In the lab, Ni0.75Au0.25 (alloy, Fm-3m) shows a saturation moment per atom of 0.32 μB (quenched solid solution, from saturation magnetisation extrapolated to 0 K). When Ni3Au (P6_3/mmc, hexagonal) is calculated with mBEEF (remark: doubtful: the run may have ended in a false, metastable or unconverged electronic or spin state), the total magnetic moment per atom is 0.54 μB per atom. When Mg2Hg3ZnS6 (P3m1, trigonal) (at 2 GPa) is calculated with HSE06 hybrid DFT, the calculated E_g^dir is 1.551 eV and the hole effective mass (harmonic mean over directions) is 0.447 m0. We ran N12-SX on C6H8B2O4 (P-1) (+2.4% biaxial strain in the (010) plane) and found that its calculated E_g^dir is 4.458 eV. We ran r²SCAN+rVV10 on W2TiTe6 (P-6m2, hexagonal) and found that its volumetric mass density is 7.983 g cm⁻³, its mean nearest-neighbour distance is 2.740 Å, its a-axis length is 3.600 Å, its unit-cell edge length c is 21.89 Å and its mean distance between the tellurium site and the 3 closest atoms is 2.740 Å. When TaW3S4Se4 (Imm2, orthorhombic) is calculated with GFN1-xTB (tight binding), the cell volume per atom is 17.6 A^3/atom. When MgLa2Zn3Al4 (P-4m2, tetragonal) is calculated with r2SCAN meta-GGA, the elastic constant C33 is 113.0 GPa, the elastic constant C44 is 62.72 GPa, the polycrystalline Poisson's ratio ν (Hill average) is 0.215, the polycrystalline longitudinal elastic wave velocity v_l is 5.314 km s⁻¹, the transverse elastic wave velocity in the polycrystal is 3.203 km s⁻¹ and the elastic Debye temperature θ_D is 383.4 K. When Sb2AsTe (C2/m, monoclinic) (P2/m order with 50% unlike pairs) is calculated with PET-MAD-S 1.6 (machine-learned potential), the cell volume per atom is 27.7 A^3/atom. We ran r²SCAN+rVV10 on SnC2N2O2 (P-1, triclinic) and found that its hole effective mass (harmonic mean over directions) is 1.124 m0. When TiRhCoZn (F-43m, cubic) is calculated with r2SCAN meta-GGA, the volumetric mass density is 8.845 g cm⁻³, the mean nearest-neighbour distance is 2.560 Å, the a-axis length is 5.912 Å and the mean distance between the zinc site and the 8 closest atoms is 2.560 Å. When NbMoRuCo (F-43m, cubic) is calculated with r2SCAN meta-GGA, the calculated E_gap is 0.00 eV. When PNO2F6 (C2/m, monoclinic) (+1% biaxial strain in the (001) plane) is calculated with r²SCAN+D3(BJ), the cell volume per atom is 11.5 A^3/atom. When P2O3 (Cmc2_1, orthorhombic) is calculated with MVS, the calculated E_g^dir is 4.695 eV.